optB88-vdW gives neutral Ga on the Pt site (Ga_Pt) in Rh6PtGa (C2/m) (32-atom cell, from the pure elements) (remark: doubtful: it includes the strain energy of another functional's geometry) a formation energy of -1.15 eV. DFT (r2SCAN) predicts that a neutral Zn interstitial (Zn_i) in Sr2PdZn (R3m) (28-atom cell, from the pure elements) has a formation energy of 0.09 eV.